First-principles data

With r²SCAN, we obtain for ScHgIn2 (space group P4/mmm) a ΔEf of -0.38 eV per atom.
With optB86b-vdW, we obtain for nickel diselenide (space group Pa-3) (remark: doubtful: it includes the strain energy of another functional's geometry) a ΔEf of -0.27 eV per atom. In the lab, it shows a formation enthalpy of -108.78 kJ/mol.